GFN1-xTB (tight binding) predicts that tetragonal Ga4BAs5 [#82] has a shear modulus (Hill average) of 37.94 GPa, a Young's modulus (Hill average) of 96.04 GPa, an elastic constant C11 of 111.5 GPa, an elastic constant C12 of 41.59 GPa, an elastic constant C13 of 50.46 GPa and an elastic constant C33 of 106.7 GPa.
PET-OMAD-S (machine-learned potential) gives orthorhombic Zr2ZnIn [#47] a shear modulus (Hill average) of 42.79 GPa, a Young's modulus (Hill average) of 112.3 GPa, a Poisson's ratio (Hill average) of 0.312, a longitudinal speed of sound in a polycrystal of 4.511 km/s, a transverse speed of sound in a polycrystal of 2.356 km/s and an elastic Debye temperature of 291.4 K.
PET-OMat-S (machine-learned potential) predicts that monoclinic Sr4Mg2Sb3As [#8] has a shear modulus (Hill average) of 19.99 GPa, a Young's modulus (Hill average) of 50.05 GPa, a highest zone-centre vibration of the computed cell of 244.9 cm⁻¹, an energy of mixing from Sr2MgSb2 and Sr2MgAs2 in the Cmc21 structure of 3.351 meV/atom, a Poisson's ratio (Hill average) of 0.252 and a longitudinal speed of sound in a polycrystal of 3.803 km/s.
EAM (force field) gives rhombohedral CoNi2Cu [#166] a shear modulus (Hill average) of 74.51 GPa, a Young's modulus (Hill average) of 193.6 GPa, an elastic constant C11 of 287.3 GPa, an elastic constant C12 of 111.5 GPa, an elastic constant C13 of 86.44 GPa and an elastic constant C33 of 302.0 GPa.
MACE-MPA-0 (machine-learned potential) predicts that rhombohedral Ta2W3Mn [#166] has a shear modulus (Hill average) of 90.49 GPa, a Young's modulus (Hill average) of 244.3 GPa, an elastic constant C11 of 417.0 GPa, an elastic constant C12 of 222.8 GPa, an elastic constant C13 of 189.1 GPa and an elastic constant C33 of 404.4 GPa.
rVV10 gives trigonal Mo4S3SeTe4 [#156] a shear modulus (Hill average) of 28.44 GPa, a Young's modulus (Hill average) of 71.18 GPa, an elastic constant C11 of 140.0 GPa, an elastic constant C12 of 46.92 GPa, an elastic constant C13 of 14.74 GPa and an elastic constant C33 of 54.80 GPa.
SevenNet-0 (machine-learned potential) gives tetragonal Ge4AsP3 [#107] a shear modulus (Hill average) of 18.38 GPa, a Young's modulus (Hill average) of 50.54 GPa, an elastic constant C11 of 153.1 GPa, an elastic constant C12 of 20.66 GPa, an elastic constant C13 of 47.01 GPa and an elastic constant C33 of 82.17 GPa.
PET-OMAD-S (machine-learned potential) gives rhombohedral In4Al3N6As [#160] a shear modulus (Hill average) of 46.61 GPa, a Young's modulus (Hill average) of 124.7 GPa, an elastic constant C11 of 194.7 GPa, an elastic constant C12 of 100.6 GPa, an elastic constant C13 of 78.70 GPa and an elastic constant C33 of 249.8 GPa.